Zr2Mo (space group P-3m1, #164) / a learned potential, which relaxed it where DFT didn't / volume, as a learned potential alone relaxes it: 19.67 Å³ per atom / formation energy, as a learned potential alone relaxes it: 0.065 eV per atom / energy above rivals, as a learned potential alone relaxes it: 125 meV per atom
CuNH2 (space group Cmcm, #63) / optB86b-vdW / density: 3.13 g/cm³ / energy above competing phases: 134 meV/atom
Li2CdSiO4 (space group I-4) / r2SCAN+rVV10 / net magnetic moment: 0.00 μB/atom
LiRuP (space group P4/nmm, #129) / anisotropic Eliashberg theory in PBEsol / superconducting temperature by anisotropic Eliashberg theory: 0.0 K